First-principles data

formula  symmetry  case  method  result
tantalum vanadium sulfide (TaVS5)  #12  -  PET-MAD-S 1.6 (machine-learned potential)  lowest q = 0 optical phonon frequency ν_opt (minus sign if imaginary) -113.0 cm^-1
Co4GeSi3  R3  +0.5% uniaxial strain along [0001]  MACE-MPA-0 (machine-learned potential)  lowest q = 0 optical phonon frequency ν_opt (minus sign if imaginary) 162.7 cm^-1
Ge2Mg2SeTe3  #123  -  PET-OMat-S (machine-learned potential)  lowest q = 0 optical phonon frequency ν_opt (minus sign if imaginary) -100.9 cm^-1
GeSi3  P3m1  -3% biaxial strain in the (0001) plane  GFN1-xTB (tight binding)  lowest q = 0 optical phonon frequency ν_opt (minus sign if imaginary) 73.14 cm^-1
ordered Sn0.5Ge0.5O2  #13  -3.6% biaxial strain in the (100) plane, other dimensions held  r²SCAN  lowest q = 0 optical phonon frequency ν_opt (minus sign if imaginary) 163.3 cm^-1; average high-frequency dielectric constant 3.951; directionally averaged long-wavelength refractive index 1.988
Al3P2As  P3m1  -  r²SCAN  lowest q = 0 optical phonon frequency ν_opt (minus sign if imaginary) 83.88 cm^-1; average high-frequency dielectric constant 7.602; directionally averaged long-wavelength refractive index 2.757; linear birefringence (e-ray index minus o-ray index) 0.001
gallium(III) nitride (GaN)  -  +3% shear strain between [1-100] and [0001]  GFN1-xTB (tight binding)  lowest q = 0 optical phonon frequency ν_opt (minus sign if imaginary) 96.97 cm^-1
CdZn3S2Se2  R3m  -  r²SCAN  lowest q = 0 optical phonon frequency ν_opt (minus sign if imaginary) 37.67 cm^-1; average high-frequency dielectric constant 5.950; directionally averaged long-wavelength refractive index 2.439
CsCdAs3O6  #146  -  MACE-MPA-0+D3(BJ) (machine-learned potential)  lowest q = 0 optical phonon frequency ν_opt (minus sign if imaginary) 50.34 cm^-1
CuZn3O4  C2/m  -  SevenNet-l3i5 (machine-learned potential)  lowest q = 0 optical phonon frequency ν_opt (minus sign if imaginary) 24.11 cm^-1
yttrium scandium nitride (YSc2N3)  #139  -  PW91  lowest q = 0 optical phonon frequency ν_opt (minus sign if imaginary) 95.97 cm^-1
germanium-IV  -  -  GFN1-xTB (tight binding)  lowest q = 0 optical phonon frequency ν_opt (minus sign if imaginary) 75.35 cm^-1
beta-tin(II) selenide  -  +2% biaxial strain in the (010) plane, other dimensions held  LDA  lowest q = 0 optical phonon frequency ν_opt (minus sign if imaginary) -51.56 cm^-1
Al2PSb  R3m  +1% biaxial strain in the (0001) plane  MACE-MPA-0 (machine-learned potential)  lowest q = 0 optical phonon frequency ν_opt (minus sign if imaginary) 74.58 cm^-1
AlB2-type titanium diboride  #191  -3% biaxial strain in the (11-20) plane, other dimensions held  GGA-PBEsol  lowest q = 0 optical phonon frequency ν_opt (minus sign if imaginary) 553.9 cm^-1
antifluorite Mg2Sn  Fm-3m  -  GGA-PBEsol  lowest q = 0 optical phonon frequency ν_opt (minus sign if imaginary) 190.6 cm^-1